Q: What does PBEsol+DMFT give for the point defect P_S (site 6 of 8) in Ta2WVS8 (P3m1) (1 in 24)?
A: The long-time d-shell moment in the paramagnet (maximum over sites) is 0.562 μ_B and the largest instantaneous d-shell magnetic moment is 1.829 μ_B.